MnTlGe2Cl8 [P-1]; HSE06 hybrid DFT; largest magnitude of the magnetisation integrated over one Mn-centred atomic sphere 3.71 μB
W2Mg4O9 [C2/c]; HSE06 hybrid DFT; largest magnitude of the magnetisation integrated over one W-centred atomic sphere 0.38 μB